First-principles data

* triclinic ordered GeSe0.75S0.25 [#2], point defect Nb_Ge, ordered alloy, 2i site coordinated by 1 S and 2 Se, average bond length 2.53 Å, elemental reservoirs: r²SCAN+rVV10 with HSE06 band edges (remark: not checked against measurements) formation energy with Fermi level in mid gap -0.11 eV, most stable charge with Fermi level in mid gap 0.00 e
* wurtzite aluminum nitride [#186], point defect Cr_Al, charge +2, spin 1/2, about Cs symmetry, nucleus: N with 1 Cr at 1.80 Å and 3 Al at 1.97 to 1.99 Å, 1.8 Å from the atom with the most spin, mean of 2 alike: HSE06 net p spin on the atom (in its PAW sphere) -0.025 electrons
* O vacancy with 2 N in place of 2 O beside it near the interface of HfO2 on Si(001), d = 0.3 Å from interface 1 (upper Si(001)/a-HfO2 interface) into amorphous HfO2: r2SCAN (remark: one site in one model; one charge is only metastable; the defect moves or rebonds away from this site; includes a wider rearrangement of the stack; its rebonding leaves an atom further out short of a bond; the same calculation in HSE06 missed its lab check) transition level above valence band of Si (0/-1) 2.65 eV, transition level above valence band of Si (0/-2) 1.67 eV
* Be-alloyed rock-salt CaO containing 4 Be in place of Ca per 16 formula units, one SQS supercell relaxed to zero stress, P1 symmetry, pseudocubic a ≤ b ≤ c: PBEsol on r²SCAN+rVV10 geometries (remark: this method missed its lab check) optical permittivity along a 3.51, optical permittivity along b 3.54, optical permittivity along c 3.51
* Pca2₁ HfO2 with Sc on 6.25% and Mo on 3.12% of the cation sites, fully relaxed, single Hf29Sc2MoO64 SQS: HSE06 (remark: not checked against measurements) computed band gap (counting any defect levels) 3.37 eV
* amorphous Ga-Zn oxide (Ga:Zn = 2:1), O atom (neighbours Ga at 1.87 Å (which has 5 O), Zn at 1.89 Å (4 O), Zn at 1.91 Å (4 O)), defect-free, quenched sample 5, 1 eV broadening, energy scale calibrated to ZnO's measured peak: r²SCAN with half a core hole (remark: such values missed their lab check; a learned potential made the glass) peak energy of the O K-edge absorption (5th of 5 peaks) 546.6 eV
* the reaction Ti(N(CH3)2)3* → Ti(N(CH3)2)2* + N(CH3)2* on Si/Ti-terminated C54-TiSi2(131) (axes a < b < c): r²SCAN+rVV10//rev-vdW-DF2 (remark: the same calculation in rev-vdW-DF2 missed its lab check) activation barrier from the adsorbed reactant 1.20 eV
* CH3O adsorbed on PF3-precovered Ir(111) with 2.9 PF3 per nm², slab cell with a surface area of 1.03 nm²: rev-vdW-DF2 shortest bond from adsorbate O to surface Ir 2.15 Å, longest C-H bond length within the adsorbate 1.11 Å, C-O bond length within the adsorbate 1.44 Å
* cubic diamond (carbon), substitutional manganese atom, charge 0, spin 1/2, about D2d symmetry, nucleus: C with 4 C at 1.53 to 1.55 Å, 3.92 Å from the atom with the most spin, mean of 8 alike: r²SCAN on HSE06 geometries net spin on the atom (in its Voronoi cell) -0.002 electrons
* AlCl3(ads) → AlCl2(ads) + Cl(ads) on Al3Ti(110) (Al termination, Br precoverage 8.6 nm⁻²), slab cell with a surface area of 1.4 nm²: harmonic transition-state theory on rev-vdW-DF2 (remark: this method missed its lab check on clean surfaces' barriers; the surface itself rearranges; the layer has a lower arrangement that the search missed; the layer rearranges into a higher form than its reference, and a lower one may exist; may include a further rebuilding of the surface; only an estimate, as no saddle converged; may be too fast, as any rise to the separated fragments isn't counted) log10 of the forward rate constant in s⁻¹ (200 °C) 0.2, log10 of the forward rate constant in s⁻¹ (300 °C) 2.2, log10 of the forward rate constant in s⁻¹ (400 °C) 3.6
* melt-quenched amorphous InGaZnO4 (quench rate 270 K/ps), Ga atom (bonded to 4 O; 3.47 Å from the defect) at an O vacancy with one H 3.5 Å away (charge -1; as H on metal; the missing O was bonded to 1 In and 3 Zn; the metals nearest to the vacant site are In at 1.6 Å, In at 1.8 Å, Zn at 2.0 Å, Zn at 3.6 Å and In at 3.9 Å): r2SCAN (remark: such values missed their lab check; a learned potential made the glass; metals trap two of the electrons, and in HSE06 such forms are almost never as stable as charge +1; includes a lasting rearrangement of the glass) quadrupole coupling C_Q of ⁷¹Ga -10.8 MHz, field-gradient asymmetry η 0.74
* NH2/NH-terminated amorphous Si3N4 after structural rearrangement, recoil ejection of Si(NH2) from the surface, outward-normal kick to Si(NH2) (3× Si-N surface bonds, Si at −2.25 Å relative to the highest atom), 1.16 nm² cell area, 0 K, one trajectory, 15.18 eV recoil, fragment comprising the kicked atoms and ligands that remained bound to them, less any that dissociated: r²SCAN molecular dynamics (remark: a learned potential made the glass) greatest force pulling the departing fragment back 9.87 eV/Å, rise of the departing fragment at the greatest force 0.98 Å
* reaction Co(acac)2* → Co(acac)* + acac* on Si-terminated CoSi2(111) precovered with 2.7 acac per nm², 1.49 nm² cell, acac: acetylacetonate: harmonic transition-state theory on optB88-vdW//rev-vdW-DF2 (remark: the same calculation in rev-vdW-DF2 missed its lab check on clean surfaces' barriers; an adsorbed state may be short-lived; the barrier may be far too high, as the path may not begin at the reactant's lowest pose; the layer rearranges into a higher form than its reference, and a lower one may exist; the search may have missed a lower arrangement of the layer; may be too fast, as any rise to the separated fragments isn't counted) log10 of the forward rate constant in s⁻¹ (200 °C) -8.2, log10 of the forward rate constant in s⁻¹ (300 °C) -5.0, log10 of the forward rate constant in s⁻¹ (400 °C) -2.8
* IrAl3 [P63/mmc], Na3As-type structure, in shear on (01-10) along [2-1-10], other stresses relaxed: r2SCAN strain normal to the plane (at 21% shear strain) -0.6 %, strain normal to the plane (at 21.9% shear strain) -0.6 %
* H_i in a-In-Sn-O (In:Sn = 5:1), hydroxyl O bridging two In at 2.24 and 2.28 Å and one Sn at 2.27 Å, 2.42 Å between H and the next-closest O, defect in the -1 state: r2SCAN (remark: a learned potential made the glass; this method's wavenumbers just missed their lab check) harmonic O-H stretch wavenumber 3710 cm-1, O-H bond length 0.968 Å, Bader charge of H 0.59 e
* amorphous oxide with a metal composition of In:Ga:Zn = 2:1:3, O atom (of a hydroxyl; neighbours Zn at 1.89 Å (which has 4 O), Zn at 2.04 Å (5 O), In at 2.30 Å (6 O); H at 0.970 Å; 0.97 Å from the defect) at interstitial H (charge +1; as a hydroxyl; nearest metals Zn at 2.3 Å, Zn at 2.4 Å, Ga at 2.5 Å, In at 2.9 Å and In at 2.9 Å), broadening = 1 eV, energy calibrated to expt. ZnO peak: LAK with a full core hole on r²SCAN geometries (remark: not checked against measurements; a learned potential made the glass) peak cross-section of the O K-edge absorption (1st of 3 peaks) 1.38 Mb, peak cross-section of the O K-edge absorption (2nd of 3 peaks) 0.83 Mb, peak cross-section of the O K-edge absorption (3rd of 3 peaks) 0.66 Mb
* wurtzite gallium nitride [#186], (Vac_N + Sc_Ga) complex, charge state +1: r2SCAN (remark: the vacancy's electrons may be shared out unevenly) Bader charge of Ga (mean over 3 atoms 2.4 Å from the defect's centre) 1.16 e, Bader charge of N (one atom 2.5 Å from the defect's centre) -1.66 e, Bader charge of N (mean over 2 atoms 2.6 Å from the defect's centre) -1.65 e, Bader charge of N (one atom 2.9 Å from the defect's centre) -1.60 e, Bader charge of N (mean over 4 atoms 3.3 Å from the defect's centre) -1.59 e, Bader charge of Ga (mean over 2 atoms 3.4 Å from the defect's centre) 1.61 e
* α-cristobalite SiO2(101) at a hydroxyl coverage of 4.9 nm⁻² (one OH per silanol Si), reaction O-GeCl3* + NH3 → O-GeCl2(NH2)* + HCl (co-reactant's ligand exchange; following O-H* + GeCl4 → O-GeCl3* + HCl; the grafted Ge is bonded to one O of the surface), A_cell = 1.63 nm²: HSE06-D3(BJ)//r²SCAN+rVV10 (remark: not checked against measurements) adsorption energy before reaction (negative if bound) -0.83 eV, reaction energy (from the separated reactants to the separated products) 0.19 eV, reaction energy (from the separated reactants to the adsorbed products, before desorption) -0.29 eV, desorption energy of the gaseous product 0.48 eV
* third transition state in the aqueous cleavage of the Ge-O bond of GeF3-OSi(OH)3 (a cluster model of a silicate of Ge) by HF with H3O⁺, 3 further explicit waters, etchant at 1 mol/L, its parts already together, associative path; at this point: H transfer: ωB97M-V/SMD//B3LYP-D4 Ge-O Wiberg bond order (bond to the leaving group) 0.45, intrinsic atomic orbital charge on the central Ge 1.87 e, intrinsic atomic orbital charge on the leaving O -0.88 e
* HCOOH* → CHOH* + O* on EtCp-precovered Ru(10-15) (1.8 EtCp/nm²), slab cell with a surface area of 1.69 nm²: optB88-vdW//rev-vdW-DF2 (remark: not checked against measurements; an adsorbed state may be short-lived) reaction energy (each species adsorbed separately) -0.81 eV
* amorphous ternary oxide containing indium and gallium in a mole ratio of 1 to 1, O atom (bonded to 2 In and 1 Ga; 3.48 Å from the defect) at an O vacancy (charge 0; the missing O was bonded to 1 In and 2 Ga; nearest metals Ga at 1.5 Å, In at 1.6 Å, Ga at 2.6 Å, Ga at 3.3 Å and In at 3.4 Å): HSE06 on r²SCAN geometries (remark: such values missed their lab check; a learned potential made the glass) quadrupole coupling C_Q of ¹⁷O 6.65 MHz
* substitutional P on the Si site with added H near the SiO2/4H-SiC{0001} interface, interface 1 (SiO2 on the silicon face, (0001), of 4H-SiC), 0.8 Å into the 4H-SiC: HISS (remark: one site in one model; not checked against measurements) passivation reaction energy (negative if exothermic) exchanging atoms with H2 molecules (Fermi level at mid-gap of 4H-SiC) -0.31 eV
* HfO2 [Pca21], Ti on Hf's site next to Zr on Hf's site, charge -2, spin 1, about C1 symmetry, nucleus: Zr with 7 O at 2.03 to 2.35 Å, part of the defect, 3.67 Å from the atom with the most spin: r²SCAN on HSE06 geometries (remark: not checked against measurements; the electron may be partly the host's own) quadrupole coupling eQVzz/h of ⁹¹Zr 18.7 MHz
* the reaction Rh(C2H4)2(acac)* → Rh(CH3C(O)CHC(CH2)O)(C2H4)2* + H* on Rh(211) precovered with 7.3 CO per nm², 1.78 nm² cell, acac: acetylacetonate: harmonic transition-state theory on r²SCAN+rVV10//rev-vdW-DF2 (remark: the same calculation in rev-vdW-DF2 missed its lab check on clean surfaces' barriers; the slab's lower magnetic state isn't used; may be too fast, as any rise to the separated fragments isn't counted) log10 of the forward rate constant in s⁻¹ (200 °C) 9.7, log10 of the forward rate constant in s⁻¹ (300 °C) 10.1, log10 of the forward rate constant in s⁻¹ (400 °C) 10.4, log10 of the reaction probability per collision from the gas (300 °C, if the layer doesn't block it) 0.0